Simulation summary

With DFT (r2SCAN), we obtain for BaScO2F [P4/mmm, No. 123] an energy separation between the two highest valence bands of 1.20 eV.
Calculations on the copper gallium aluminum sulfide Cu2GaAlS4 [I-42m, No. 121] with DFT (r2SCAN) yield an energy separation between the two highest valence bands of 0.00 eV.
Calculations on the Zr-Pt-Au compound Zr2Pt2Au [P4/mbm, No. 127] with DFT (r2SCAN) yield a closest Zr–Pt contact distance of 2.69 Å and a closest Pt–Au contact distance of 2.94 Å.
With DFT (r2SCAN), we obtain for the V-Mo-Cr compound V6MoCr5 [Cmmm, No. 65] a vanadium 3d density of states at the Fermi energy per eV per vanadium atom of 0.95, a molybdenum 4d density of states at the Fermi energy per eV per molybdenum atom of 0.65 and a chromium 3d density of states at the Fermi energy per eV per chromium atom of 0.87.
With r2SCAN+rVV10, we obtain for Cs4CuP2 [R-3m] a net magnetic moment μ of 0.14 μB per atom.
Calculations on PbBrCl [R-3m, No. 166] with r2SCAN+rVV10 yield a mean Bader atomic volume of lead of 25.1 Å3, a mean Bader atomic volume of bromine of 39.1 Å3 and a mean Bader atomic volume of chlorine of 33.1 Å3.
With DFT (r2SCAN), we obtain for the palladium copper silicide Pd4Cu5Si [P-1, No. 2] a real part of the dielectric function at 633 nm of -9.8 and an optical dielectric constant (imaginary part, 633 nm) of 18.
With DFT (r2SCAN), we obtain for the vanadium tin antimonide V6SnSb [Pm-3, No. 200] an occupation n_3d per V atom of 4.1, an occupied V 3d band centre relative to E_F of -1.32 eV, an occupation n_5s per Sn atom of 1.3, an occupied Sn 5s band centre relative to E_F of -8.54 eV, an occupation n_5p per Sn atom of 3.2 and an occupied Sn 5p band centre relative to E_F of -3.29 eV.
Calculations on the sodium gallium uranium chloride NaGaUCl6 [P-31c, No. 163] with r2SCAN+U yield an abs(m_spin) on U (SOC) of 1.78 Bohr magnetons and a total spin magnetic moment with spin-orbit coupling of 1.90 μB per formula unit.
Calculations on the Sc-Pd-Zn compound Sc4Pd2Zn [R-3m, No. 166] with DFT (r2SCAN) yield a mean Bader atomic volume of scandium of 12.7 Å3, a mean Bader atomic volume of palladium of 33.6 Å3 and a mean Bader atomic volume of zinc of 21.1 Å3.
With DFT (r2SCAN), we obtain for Cu3TaTeS3 [R3m, No. 160] a DOS effective mass m_d* of the conduction band of 2.9 m_e, an effective density of states in the conduction band at 300 K of 1.3e+20 cm⁻³, an energy separation to the next conduction band of 0.40 eV, a hole effective mass m_h* of 0.80 m_e, a density of states effective mass of holes of 1.2 m_e and an effective density of states for holes at T = 300 K of 3.2e+19 cm⁻³.
Calculations on the yttrium manganese germanide Y4MnGe8 [Pmm2, No. 25] with DFT (r2SCAN) yield a closest Mn–Ge contact distance of 2.42 Å, a NN Ge–Ge separation of 2.54 Å and a closest Y–Ge contact distance of 2.96 Å.
Calculations on the lithium copper zirconium sulfide LiCuZrS3 [P21/m, No. 11] with DFT (r2SCAN) yield an occupation n_3d per Cu atom of 9.7, a copper 3d band centre (filled states only, valence band top at zero) of -2.43 eV, an occupation n_4d per Zr atom of 2.7, an occupation n_3p per S atom of 4.8 and a sulfur 3p band centre (filled states only, valence band top at zero) of -3.14 eV.
With DFT (r2SCAN), we obtain for the W-Ga compound W3Ga [Pm-3n, No. 223] an average volume per atom of 15.3 Å³/atom.
With r2SCAN+U, we obtain for CoSbAsO6 [P-31c] a spacing between the uppermost valence band and the next one of like spin of 0.00 eV.
Calculations on TlPuHF6 [P1, No. 1] with DFT (r2SCAN) yield a DOS effective mass m_d* of the conduction band of 29 m_e, an effective density of states in the conduction band at 300 K of 3.9e+21 cm⁻³, a splitting between the lowest CB and the next like-spin CB of 0.11 eV, an energy distance to the bottom of the conduction band of opposite spin of 0.92 eV, a hole effective mass m_h* of 4.3 m_e and a density of states effective mass of holes of 3.9 m_e.